DFT results

formula; symmetry; system; theory; remark; result
Mg2C3; Pnnm; (001) surface, 9.3 Å film; HISS; doubtful: it includes the strain energy of another functional's geometry; γ_surf 1.12 J/m2
Al2Ag2Co; Fmmm; -; SevenNet-0 (machine-learned potential); -; mean atomic volume 15.7 Å^3/atom
AuPd2Y2; P4/mbm; -; PET-OMAD-S (machine-learned potential); -; E_form -0.88 eV per atom
HfS; I41md; (110) surface, 11.9 Å film; r²SCAN+SOC; doubtful: it includes the strain energy of another functional's geometry; γ_surf 1.73 J/m2
Co5Mn6Ge; Cmmm; -; PET-OMat-S (machine-learned potential); -; softest optical mode frequency at q = 0 (negative if unstable) 97.34 cm-1
NiTiO3; R3c; N substituting for O, 1 in 24; r²SCAN+rVV10; not the ground state; "total spin moment ms of the cell 15 μB; maximum site-projected spin moment 1.650 μB"
VNi3Se4; P-43m; neutral Ni-on-V antisite, 32-atom cell, from the pure elements; OFR2; doubtful: it includes the strain energy of another functional's geometry; ΔEf 1.69 eV
AlYO3; -; (010)-oriented slab, approximately 11 Å thick, indexed in the unit cell of the ordered structure; DFT (PBEsol); -; electron affinity χ 2.45 eV